Calculated properties

RhRuSrGe2 (I-4m2, #119) by DFT-r2SCAN => nearest-neighbour bond length d(Rh–Ge) 2.44 Å, nearest-neighbour bond length d(Ru–Ge) 2.44 Å, nearest-neighbour bond length d(Sr–Ge) 3.34 Å
YLiRbI5 (C2/c, #15) by r2SCAN+rVV10 => nearest-neighbour bond length d(Li–I) 2.71 Å, nearest-neighbour bond length d(Y–I) 3.01 Å, nearest-neighbour bond length d(Rb–I) 3.56 Å
Tl4Sb2O5 (Cm) by DFT-r2SCAN => nearest-neighbour bond length d(Sb–O) 1.94 Å, nearest-neighbour bond length d(Tl–O) 2.36 Å
Ga2Ir2Co2MnTi (P-4m2, #115) by DFT-r2SCAN => nearest-neighbour bond length d(Co–Ga) 2.56 Å, nearest-neighbour bond length d(Mn–Co) 2.56 Å, nearest-neighbour bond length d(Ir–Ga) 2.57 Å, nearest-neighbour bond length d(Mn–Ir) 2.57 Å, nearest-neighbour bond length d(Ti–Ir) 2.58 Å
In4AgMg3 (C2/m, #12) by DFT-r2SCAN => nearest-neighbour bond length d(Mg–Ag) 2.78 Å, nearest-neighbour bond length d(Ag–In) 2.84 Å, nearest-neighbour bond length d(Mg–In) 3.11 Å, nearest-neighbour spacing d(In–In) 3.16 Å
Ag4InF8 (R-3m) by DFT-r2SCAN => nearest-neighbour bond length d(In–F) 2.11 Å, nearest-neighbour bond length d(Ag–F) 2.18 Å
Na2CrNpO6 (P21/c) by DFT-r2SCAN => nearest-neighbour bond length d(Cr–O) 1.88 Å, nearest-neighbour bond length d(Np–O) 2.01 Å, nearest-neighbour bond length d(Na–O) 2.36 Å
Rb8As2Se (Immm, #71) by r2SCAN+rVV10 => nearest-neighbour bond length d(Rb–Se) 3.43 Å, nearest-neighbour spacing d(Rb–Rb) 3.51 Å, nearest-neighbour bond length d(Rb–As) 3.53 Å
Zr2At3Br3 (P-62m, #189) by r2SCAN+rVV10 => nearest-neighbour bond length d(Zr–Br) 2.69 Å, nearest-neighbour bond length d(Zr–At) 3.02 Å
NaBaInS3 (Cmcm) by r2SCAN+rVV10 => nearest-neighbour bond length d(In–S) 2.42 Å, nearest-neighbour bond length d(Na–S) 2.78 Å, nearest-neighbour bond length d(Ba–S) 3.22 Å
Zr4AgS8 (R-3m, #166) by DFT-r2SCAN => nearest-neighbour bond length d(Zr–S) 2.57 Å, nearest-neighbour bond length d(Ag–S) 2.76 Å
SnGa4Au3Sr2 (P-4m2, #115) by DFT-r2SCAN => nearest-neighbour bond length d(Au–Ga) 2.54 Å, nearest-neighbour bond length d(Ga–Sn) 2.76 Å, nearest-neighbour bond length d(Sr–Ga) 3.39 Å
Pt3Ni2La (P6/mmm, #191) by DFT-r2SCAN => nearest-neighbour bond length d(Ni–Pt) 2.55 Å, nearest-neighbour bond length d(La–Ni) 3.10 Å
Se2F (P1) by r2SCAN+rVV10 => nearest-neighbour bond length d(Se–F) 1.95 Å, nearest-neighbour spacing d(Se–Se) 2.31 Å
SnRh5Y2B2 (P4/mbm, #127) by DFT-r2SCAN => nearest-neighbour bond length d(Rh–B) 2.25 Å, nearest-neighbour bond length d(Y–B) 2.74 Å, nearest-neighbour bond length d(Rh–Sn) 2.78 Å
Tb2CaTe4 (P2/m, #10) by r2SCAN+rVV10 => nearest-neighbour bond length d(Tb–Te) 3.03 Å, nearest-neighbour bond length d(Ca–Te) 3.11 Å
RuMn8Mo3 (P3m1, #156) by DFT-r2SCAN => nearest-neighbour spacing d(Mn–Mn) 2.32 Å, nearest-neighbour spacing d(Mo–Mo) 2.76 Å, nearest-neighbour bond length d(Mn–Ru) 2.79 Å, nearest-neighbour bond length d(Mo–Ru) 2.80 Å
GaPtSr (P63/mmc, #194) by DFT-r2SCAN => nearest-neighbour bond length d(Pt–Ga) 2.50 Å, nearest-neighbour bond length d(Sr–Pt) 3.35 Å
PdIrNi2 (R-3m, #166) by DFT-r2SCAN => nearest-neighbour bond length d(Ni–Ir) 2.57 Å, nearest-neighbour bond length d(Ni–Pd) 2.62 Å
Sn2Au7Ge2 (C2/m, #12) by DFT-r2SCAN => nearest-neighbour spacing d(Ge–Ge) 2.65 Å, nearest-neighbour bond length d(Au–Ge) 2.66 Å, nearest-neighbour bond length d(Au–Sn) 2.76 Å
ScHBr2 (P63/mmc, #194) by r2SCAN+rVV10 => nearest-neighbour bond length d(Sc–H) 2.07 Å, nearest-neighbour bond length d(Sc–Br) 2.77 Å
Ti12Al3Sn (Pmmm) by DFT-r2SCAN => nearest-neighbour spacing d(Ti–Ti) 2.55 Å, nearest-neighbour bond length d(Ti–Al) 2.84 Å, nearest-neighbour bond length d(Ti–Sn) 2.91 Å
C7H7NO5 (P21/c, #14) by r2SCAN+rVV10 => nearest-neighbour bond length d(H–O) 1.01 Å, nearest-neighbour bond length d(C–H) 1.08 Å, nearest-neighbour bond length d(C–O) 1.21 Å, nearest-neighbour bond length d(C–N) 1.37 Å
Fe3Al3Si2 (P-1) by DFT-r2SCAN => nearest-neighbour bond length d(Fe–Si) 2.25 Å, nearest-neighbour bond length d(Fe–Al) 2.40 Å
Cu4Y3B4C3 (I4/mmm, #139) by DFT-r2SCAN => nearest-neighbour bond length d(B–C) 1.45 Å, nearest-neighbour bond length d(Cu–B) 2.18 Å, nearest-neighbour bond length d(Y–C) 2.43 Å
Sr8Sb4OF2 (I4/mmm, #139) by r2SCAN+rVV10 => nearest-neighbour bond length d(Sr–O) 2.45 Å, nearest-neighbour bond length d(Sr–F) 2.47 Å, nearest-neighbour bond length d(Sr–Sb) 3.31 Å, nearest-neighbour bond length d(Sb–F) 3.34 Å
Al4Ag6Ca (P-6m2, #187) by DFT-r2SCAN => nearest-neighbour bond length d(Ag–Al) 2.59 Å, nearest-neighbour bond length d(Ca–Ag) 3.37 Å
NpGaSrO6 (P-31c, #163) by DFT-r2SCAN => nearest-neighbour bond length d(Ga–O) 1.99 Å, nearest-neighbour bond length d(Np–O) 2.02 Å, nearest-neighbour bond length d(Sr–O) 2.53 Å
VP3 (Imm2) by DFT-r2SCAN => nearest-neighbour spacing d(P–P) 2.14 Å, nearest-neighbour bond length d(V–P) 2.37 Å
RbCsSiSeS2 (C2/m, #12) by r2SCAN+rVV10 => nearest-neighbour bond length d(Si–S) 2.07 Å, nearest-neighbour bond length d(Si–Se) 2.22 Å, nearest-neighbour bond length d(Rb–S) 3.32 Å, nearest-neighbour bond length d(Cs–S) 3.47 Å
MnLaSiN (P4/nmm, #129) by DFT-r2SCAN => nearest-neighbour bond length d(Si–N) 1.77 Å, nearest-neighbour bond length d(Mn–Si) 2.42 Å, nearest-neighbour bond length d(La–N) 2.48 Å
SrGa2P4O14 (P-1, #2) by DFT-r2SCAN => nearest-neighbour bond length d(P–O) 1.50 Å, nearest-neighbour bond length d(Ga–O) 1.91 Å, nearest-neighbour bond length d(Sr–O) 2.47 Å